Within r²SCAN, the (01-1) surface of Sr2Sc2(B2O5)(BO3)2 (P-1) (ending in Sr over O, from the bulk band edges) is found to have a conduction band minimum below the vacuum level of 0.5 eV. Within r²SCAN, a defect pair of a H interstitial defect and a N-on-O substitution in rhombohedral LAO (R-3c) (remark: the host may rearrange around N_O–H_i(+2)) is found to have a metastable (3+/2+) thermodynamic transition level above the valence band edge of 0.06 eV and a metastable (2+/1+) thermodynamic transition level above the valence band edge of 0.05 eV. Mg on Y's site in Y3CuGeSe7 (P63) (in the growth that favours it most) was studied in r²SCAN with HSE06 band edges (remark: further charges may be stable), where its formation energy in the 0 charge state with the Fermi level at the valence band maximum equals 1.41 eV and its formation energy in the -1 charge state with the Fermi level at the valence band maximum equals 1.85 eV. Within r²SCAN with HSE06 band edges, N on As's site in wurtzite AlAs (P63mc) is found to have a number of singly occupied orbitals in the 0 charge state of 0.00 and a number of singly occupied orbitals in the -1 charge state of 1.